DFT results

AuOBr (space group Cmme, no. 67)
functional: r²SCAN+D4
theoretical ΔE (lowest direct gap − fundamental gap, free-standing 1L): 0.00 eV
monolayer ionization potential: 7.12 eV
vacuum level offset ΔE<sub>vac</sub> between the two sides of an isolated layer: 0.00 eV
theoretical band gap increase from bulk to freestanding monolayer: 0.41 eV
areal magnetization of an isolated monolayer: 0 μB per nm²

Rb<sub>2</sub>O (space group R-3m, no. 166)
functional: r²SCAN+rVV10
theoretical ΔE (lowest direct gap − fundamental gap, free-standing 1L): 0.35 eV
monolayer ionization potential: 1.45 eV
vacuum level offset ΔE<sub>vac</sub> between the two sides of an isolated layer: 0.00 eV
theoretical band gap increase from bulk to freestanding monolayer: -0.93 eV
areal magnetization of an isolated monolayer: 0 μB per nm²

1T-PdS<sub>2</sub>
functional: r²SCAN+rVV10
theoretical ΔE (lowest direct gap − fundamental gap, free-standing 1L): 0.27 eV
monolayer ionization potential: 6.56 eV
vacuum level offset ΔE<sub>vac</sub> between the two sides of an isolated layer: 0.00 eV
theoretical band gap increase from bulk to freestanding monolayer: 1.36 eV
areal magnetization of an isolated monolayer: 0 μB per nm²

ZnMg<sub>2</sub>S<sub>2</sub>Br<sub>2</sub> (space group P3m1, no. 156)
functional: r²SCAN+rVV10
theoretical ΔE (lowest direct gap − fundamental gap, free-standing 1L): 0.12 eV
monolayer ionization potential: 5.93 eV
vacuum level offset ΔE<sub>vac</sub> between the two sides of an isolated layer: 2.77 eV
theoretical band gap increase from bulk to freestanding monolayer: -0.47 eV
areal magnetization of an isolated monolayer: 0 μB per nm²